Compound & Symmetry & Case & Theory & Remark & Result \\
\hline
bare hexagonal La2O3(0001) surface & - & surface O atom (bonded to 3 La, and to Si of the adsorbate; 0.5 Å above the adsorbate-free surface's top heavy atom) beside reacted SiH2I2 (split into H2ISi (on La and O) and I (on La)), coverage = 0.83/nm2 & HSE06 ΔSCF on r²SCAN+rVV10 geometries & its lab check passed, but had no case like this; the substrate's O line converged slowly; other products may be lower; a little less sure, as it converged slowly & EB(O 1s) − EB(substrate O 1s) 2.51 eV \\
bare monoclinic HfO2(001) & - & O atom (bonded to C, and to Hf of the surface) of intact adsorbed Mo(CO)6, coverage 0.95 per nm² & PBEsol ΔSCF on r²SCAN+rVV10 geometries & not checked against measurements; the surface is metastable, as it has a lower form; a bond of the surface opens & ΔEB(O 1s) vs. O bonded to C in gas-phase molybdenum hexacarbonyl -1.23 eV \\
Si4O5N2/Si(001) interface & - & O atom (bonded to 2 Si at 1.60 to 1.61 Å with an angle of 153°; 3.2 Å from the defect's centre; 2.8 Å into the amorphous Si4O5N2 from the interface) at a Si dangling bond (backed by three Si, a model of the Pb1 centre) with added F (charge 0; 0.4 Å into the Si from the interface) in a stack & HSE06 ΔSCF & atoms' shifts narrowly missed their lab check; one small model of the interface & O 1s core-level shift (CLS) referenced to the same atom in the defect-free cell -0.10 eV \\
amorphous 5:1:3 indium-gallium-zinc oxide & - & O atom (of a hydroxyl; neighbours In at 2.18 Å (which has 5 O), In at 2.20 Å (6 O), Zn at 2.38 Å (5 O); H at 0.998 Å; 1.0 Å from the defect) at interstitial H (charge +1; as a hydroxyl; nearest metals Zn at 2.4 Å, Ga at 2.4 Å, In at 2.4 Å, In at 2.5 Å and Zn at 2.6 Å) & LAK ΔSCF on r²SCAN geometries & a learned potential made the glass; without the cell's charged background, about 0.2 eV higher per unit of positive charge & core-electron binding energy shift ΔCEBE of O 1s from the O mean in the defect-free film 1.11 eV \\
amorphous oxide of In and Zn in the atomic ratio 1:1 & - & O atom (neighbours In at 2.12 Å (which has 5 O), In at 2.14 Å (5 O), Zn at 2.15 Å (4 O), In at 2.19 Å (5 O); 2.6 Å from the defect) at an O vacancy with one H 3.6 Å away (charge -1; as H on metal; the missing O was bonded to 1 In and 3 Zn; the metals nearest to the vacant site are In at 2.0 Å, Zn at 2.1 Å, In at 2.4 Å, In at 2.6 Å and Zn at 3.1 Å) & HSE06 ΔSCF on r²SCAN geometries & not checked against measurements; a learned potential made the glass; it may ionize in a larger cell; metals trap two of the electrons, and in HSE06 such forms are almost never as stable as charge +1; without the cell's charged background, about 0.2 eV higher per unit of positive charge & core-electron binding energy shift ΔCEBE of O 1s from the O mean in the defect-free film 0.32 eV \\
amorphous Ga-Zn oxide (Ga:Zn = 5:1) & - & O atom (of those within 4 Å) whose 1s level changes most at an O vacancy (charge +2) & r²SCAN ΔSCF & not checked against measurements; a learned potential made the glass; without the cell's charged background, about 0.2 eV higher per unit of positive charge; some sites include a lasting rearrangement of the glass & O 1s ⟨ΔEb⟩ over 35 sites (zero at the mean O binding energy of the film without defects) 0.50 eV; shift in O 1s core-electron binding energy (ΔCEBE) from the O average of the film without defects, minimum of 35 sites -0.61 eV; highest O 1s core-level shift among 35 sites, relative to the mean O 1s binding energy of the defect-free film 1.64 eV; O 1s core-level binding energy shift relative to the O average in the defect-free film, averaged over the 6 sites bonded to 2 Ga and 1 Zn 0.06 eV; site-averaged O 1s CLS in 3-fold gallium coordination (20 sites, site BE minus mean O BE in the defect-free film) 0.72 eV; O 1s core-level binding energy shift relative to the O average in the defect-free film, averaged over the 5 sites bonded to 3 Ga and 1 Zn 0.32 eV \\
amorphous Al2O3 on amorphous SiO2 & - & O atom (bonded to 3 Al at 1.78 to 1.89 Å; 3.0 Å from the defect's centre; 3.1 Å into the amorphous Al2O3 from the interface) at an O vacancy with added 2 H (charge 0; 1.3 Å into the amorphous Al2O3 from the interface) in a stack & r²SCAN ΔSCF on HSE06 geometries & atoms' shifts narrowly missed their lab check; one small model of the interface & O 1s core-level shift (CLS) referenced to the same atom in the defect-free cell 0.02 eV \\
OH-terminated bixbyite Y2O3(111) with a bridging OH density of 3.1 nm⁻² & - & O atom (in C5H7O2; bonded to C, and to 2 Y of the surface) of reacted acetylacetone (enol) (split into C5H7O2 (on Y) and H (on O)), coverage = 0.52/nm2 & PBEsol ΔSCF on r²SCAN+rVV10 geometries & not checked against measurements; other products may be lower & core-level shift (CLS) of O 1s with respect to O bound to C in the free acetylacetone molecule -1.52 eV \\
adsorbate-free β-Si3N4(0001) & - & O atom (bonded to C and Si, and to Si of the surface; O-C 1.45 Å, O-Si 1.99 Å, O-surface Si 1.65 Å) of intact adsorbed Si(OEt)4, coverage = 0.67/nm2 & r²SCAN ΔSCF on r²SCAN+rVV10 geometries & not checked against measurements; the surface is metastable, as it has a lower form; partly dissociated, with a bond stretched by over 18% & O 1s binding energy minus that of O attached to C and Si in gas-phase Si(OC2H5)4 1.02 eV; initial-state part of the O 1s shift (relative to O bonded to C and Si in gaseous Si(OEt)4) 2.42 eV; final-state (screening) part of the O 1s shift (relative to O bonded to C and Si in gaseous Si(OEt)4) -1.40 eV \\
rhombohedral LaAlO3 & R-3c & Ca on La's site next to interstitial H, charge 0, atom: O with 1 H at 0.99 Å, 2 Al at 1.95 to 2.05 Å and 3 La at 2.55 to 2.94 Å, 1.0 Å from the defect & PBEsol ΔSCF on r²SCAN geometries & such values missed their lab check & ΔEB(O 1s) relative to the perfect crystal 2.05 eV \\
ordered Hf0.5Zr0.5O2 & Pc, #7 & Ga-N pair (Ga_Hf–N_O), polar orthorhombic phase, Hf and Zr in alternate (001) planes, charge +2, on the O site with 2 Hf at 2.12 to 2.24 Å and 2 Zr at 2.15 to 2.26 Å, atom: O with 1 N at 1.47 Å, 1 Hf at 2.25 Å and 2 Zr at 2.26 to 2.30 Å, 1.5 Å from the defect & r²SCAN ΔSCF & such values missed their lab check & O 1s core-level shift relative to the same site in the perfect crystal 2.24 eV; O 1s XPS chemical shift vs. the mean of all oxygen sites in the defect-free crystal 2.46 eV; initial-state component of the oxygen 1s XPS chemical shift, referenced to the same crystallographic site in the defect-free host 2.21 eV; ΔEB(O 1s) due to final-state effects (vs. the same site in the pristine host) 0.03 eV \\
Al2O3/4H-SiC(0001) & - & O atom (bonded to 3 Al at 1.76 to 1.94 Å; 5.4 Å from the defect's centre; 2.9 Å into the amorphous Al2O3 from the interface at the Si face (0001) of 4H-SiC) at interstitial H (charge +1; 4.0 Å into the amorphous Al2O3 from the interface at the Si face (0001) of 4H-SiC) in a stack & HSE06 ΔSCF & atoms' shifts narrowly missed their lab check; one small model of the interface & O 1s core-level shift (CLS) referenced to the same atom in the defect-free cell 0.33 eV \\
amorphous oxide of In and Zn in the atomic ratio 1:2 & - & O atom (neighbours Zn at 1.99 Å (which has 4 O), Zn at 2.02 Å (3 O), In at 2.08 Å (4 O), Zn at 2.20 Å (4 O); 2.52 Å from the defect) at an O vacancy holding one H (charge +1; as H on metal; the missing O was bonded to 1 In and 3 Zn; nearest metals Zn at 1.7 Å, In at 1.9 Å, Zn at 2.2 Å, Zn at 2.7 Å and In at 3.3 Å) & HSE06 ΔSCF on r²SCAN geometries & not checked against measurements; a learned potential made the glass; without the cell's charged background, about 0.2 eV higher per unit of positive charge & core-electron binding energy shift ΔCEBE of O 1s from the O mean in the defect-free film 0.38 eV \\
orthorhombic-phase (100) Hf0.5Zr0.5O2 on top of a-SiO2 & - & O atom (bonded to 1 Si at 1.66 Å, 1 Al at 1.84 Å and 1 Zr at 2.24 Å; bonded to the added Al; 0.1 Å into the orthorhombic Hf0.5Zr0.5O2 from the interface) at an O vacancy with 2 Al in place of Zr and Hf beside it (charge 0; 1.2 Å into the orthorhombic Hf0.5Zr0.5O2 from the interface) in a stack & HSE06 ΔSCF & atoms' shifts narrowly missed their lab check; one small model of the interface; the alloy is an ordered stand-in & O 1s core-level binding energy shift, referenced to the mean line inside orthorhombic Hf0.5Zr0.5O2 without the defect 1.27 eV \\
amorphous In-Ga-Zn oxide (In:Ga:Zn = 3:1:1) & - & O atom (neighbours Zn at 2.01 Å (which has 5 O), Zn at 2.07 Å (4 O), In at 2.11 Å (5 O), Zn at 2.13 Å (5 O)), defect-free, quenched sample 8 & r²SCAN ΔSCF & not checked against measurements; a learned potential made the glass & core-electron binding energy shift ΔCEBE of O 1s from the O mean in the defect-free film -0.41 eV \\
amorphous oxide of In and Zn in the atomic ratio 5:1 & - & O atom (neighbours In at 2.11 Å (which has 5 O), In at 2.16 Å (5 O), In at 2.18 Å (6 O), In at 2.49 Å (6 O); 3.35 Å from the defect) at an O vacancy with one H 2.8 Å away (charge -1; as H on metal; the missing O was bonded to 2 In and 1 Zn; the metals nearest to the vacant site are In at 1.8 Å, Zn at 1.9 Å, In at 2.5 Å, Zn at 2.7 Å and In at 3.6 Å) & LAK ΔSCF on r²SCAN geometries & not checked against measurements; a learned potential made the glass; it may ionize in a larger cell; metals trap two of the electrons, and in HSE06 such forms are almost never as stable as charge +1; without the cell's charged background, about 0.2 eV higher per unit of positive charge & core-electron binding energy shift ΔCEBE of O 1s from the O mean in the defect-free film -0.20 eV \\